The (0001) face of Th$_7$Ni$_3$ (P6$_3$mc, no. 186) (no spin) was studied in PBE, where its surface energy per unit area equals 1.20 J m⁻².

The (112) face of Zr$_2$PdH$_2$ (I4/mmm, no. 139) was studied in PBE, where its surface energy per unit area equals 1.63 J m⁻².

The (001) face of ErScOS$_2$ (P4/nmm, no. 129) was studied in r²SCAN, where its surface energy per unit area equals 0.51 J m⁻².

The (001) face of ScIrAs (P4/nmm, no. 129) was studied in r²SCAN+rVV10, where its surface energy per unit area equals 0.95 J m⁻².

Within r²SCAN+rVV10, the (211) face of iron pyrite (FeS$_2$) (no spin) (remark: may be polar) is found to have a surface energy per unit area of 1.80 J m⁻².

Within r²SCAN, the (011) face of Dy$_3$Cu$_4$Ge$_4$ (Immm, no. 71) is found to have a surface energy per unit area of 1.39 J m⁻².

Within r²SCAN, the (11-21) face of LaNiZn$_4$ (P-6m2, no. 187) (no spin) is found to have a surface energy per unit area of 1.18 J m⁻².

Within r²SCAN+rVV10, the (001) face of Sc$_2$Pt$_2$Hg (P4mm, no. 99) is found to have a surface energy per unit area of 0.85 J m⁻².